{"compound": "α-Al2O3", "space_group": "R-3c", "system": "interstitial Pt, charge +1, spin 1/2, about C1 symmetry, nucleus: Al with 4 O at 1.75 to 1.95 Å and 1 Pt at 2.19 Å, 2.19 Å from the atom with the most spin", "method": "HSE", "remark": "the isotropic part lacks core polarization", "smallest-magnitude principal component of A(²⁷Al) [MHz]": -34.8, "principal ²⁷Al hyperfine coupling of second-largest magnitude [MHz]": -34.9, "principal ²⁷Al hyperfine coupling of largest magnitude [MHz]": -37.0}